DFT results

r2SCAN run on Σ13 (320)[001] symmetric tilt grain boundary in rock-salt HfN finished: site-to-nucleus distance of the largest interstitial site = 2.20 Å
r2SCAN run on (510)[001] Σ13 symmetric tilt GB in CsCl-structured IrAl finished: site-to-nucleus distance of the largest interstitial site = 2.28 Å
r2SCAN run on WC-type WC (11-25) twin boundary finished: site-to-nucleus distance of the largest interstitial site = 2.02 Å
r2SCAN run on the (121) twin boundary in MnP-type NiSi finished: site-to-nucleus distance of the largest interstitial site = 2.08 Å
r2SCAN run on the asymmetric 43.1° grain boundary (3 -15 5)/(13 -9 3) (Σ37) in fcc Ir finished: site-to-nucleus distance of the largest interstitial site = 2.26 Å
r2SCAN run on Σ13 (31-40) twin boundary in WC-type MoP finished: site-to-nucleus distance of the largest interstitial site = 2.16 Å
r2SCAN run on the Σ75 (7-51)[11-2] symmetric tilt grain boundary in bcc Mo finished: site-to-nucleus distance of the largest interstitial site = 2.11 Å
r2SCAN run on Σ5 (201) twin boundary in B20 CoSi (remark: r2SCAN probably overstates its magnetism) finished: site-to-nucleus distance of the largest interstitial site = 1.96 Å
r2SCAN run on the Σ3 (55-1)/(117)[1-10] asymmetric tilt grain boundary in fluorite CoSi2 (remark: may include another fault beside the boundary; a lower structure may exist; may depend on the cell's size) finished: site-to-nucleus distance of the largest interstitial site = 2.32 Å
r2SCAN run on asymmetric 48.9° grain boundary (1 -4 0)/(-10 -2 7) (Σ51) in CsCl-type NiAl finished: site-to-nucleus distance of the largest interstitial site = 2.14 Å
r2SCAN run on the Σ17 (334)[1-10] symmetric tilt grain boundary in bcc Nb finished: site-to-nucleus distance of the largest interstitial site = 2.11 Å
r2SCAN run on the Σ35 (513)[11-2] symmetric tilt grain boundary in rock-salt TiN finished: site-to-nucleus distance of the largest interstitial site = 2.06 Å
r2SCAN run on Σ93 (825)[11-2] symmetric tilt grain boundary in fcc Rh finished: site-to-nucleus distance of the largest interstitial site = 2.19 Å
r2SCAN run on the Σ3 (11-1)/(-1-15)[1-10] asymmetric tilt grain boundary in CsCl-type RhAl finished: site-to-nucleus distance of the largest interstitial site = 2.07 Å
r2SCAN run on (11-23)[1-100] symmetric tilt grain boundary in AlB2-type TiB2 finished: site-to-nucleus distance of the largest interstitial site = 1.87 Å
r2SCAN run on the (33-61)[1-100] symmetric tilt grain boundary in hcp Ru (remark: may depend on the cell's size) finished: site-to-nucleus distance of the largest interstitial site = 2.27 Å
r2SCAN run on Σ59 (7-13)[11-2] symmetric tilt grain boundary in CsCl-type RuAl (remark: may depend on the cell's size) finished: site-to-nucleus distance of the largest interstitial site = 2.20 Å
r2SCAN run on complex stacking fault on (1 1 1) with displacement vector 1/6[1 1 -2] in L12 Al3Li finished: site-to-nucleus distance of the largest interstitial site = 2.00 Å
r2SCAN run on [1-100](22-41) STGB of hcp Zr (remark: r2SCAN puts another bulk phase lower; may depend on the cell's size; the boundary is a wide layer) finished: site-to-nucleus distance of the largest interstitial site = 2.47 Å
r2SCAN run on (1 0 1)//(-5 -1 -2) asymmetric boundary (70°) in Os2Al3-structured Ru2Al3 finished: site-to-nucleus distance of the largest interstitial site = 2.18 Å
r2SCAN run on fcc Ag Σ17 [001](530) symmetric tilt GB finished: site-to-nucleus distance of the largest interstitial site = 2.24 Å
r2SCAN run on Σ = 29 [11-2] (423) symmetrical tilt boundary of f.c.c. copper finished: site-to-nucleus distance of the largest interstitial site = 2.04 Å
r2SCAN run on Σ75 (7-51)[11-2] symmetric tilt grain boundary in diamond-cubic C finished: site-to-nucleus distance of the largest interstitial site = 1.78 Å
r2SCAN run on the Σ19 (116)[1-10] symmetric tilt grain boundary in rock-salt MgO finished: site-to-nucleus distance of the largest interstitial site = 2.62 Å
r2SCAN run on Σ55 (9-52)[11-2] symmetric tilt grain boundary in bcc W finished: site-to-nucleus distance of the largest interstitial site = 2.23 Å
r2SCAN run on Σ13 coincidence site lattice (431)[-111] symmetric tilt boundary in body-centred cubic Fe (remark: r2SCAN probably overstates its magnetism) finished: site-to-nucleus distance of the largest interstitial site = 1.81 Å
r2SCAN run on Σ3 (112)[1-10] symmetric tilt grain boundary in diamond-cubic Ge finished: site-to-nucleus distance of the largest interstitial site = 3.22 Å
r2SCAN run on asymmetric 50.1° grain boundary (2 -3 0)/(-2 8 -7) (Σ39) in fcc Al (remark: a lower structure may exist) finished: site-to-nucleus distance of the largest interstitial site = 2.24 Å
r2SCAN run on (11-25) twin in TaN (WC prototype) finished: site-to-nucleus distance of the largest interstitial site = 2.11 Å
r2SCAN run on (1 1 0) boundary between antiphase domains offset by 1/2[1 -1 1] in CsCl-structure ScAl finished: site-to-nucleus distance of the largest interstitial site = 1.94 Å
r2SCAN run on the (02-21) twin boundary in corundum Al2O3 finished: site-to-nucleus distance of the largest interstitial site = 2.16 Å
r2SCAN run on the Σ65 (11 3 0)[001] symmetric tilt grain boundary in bcc Ta finished: site-to-nucleus distance of the largest interstitial site = 2.34 Å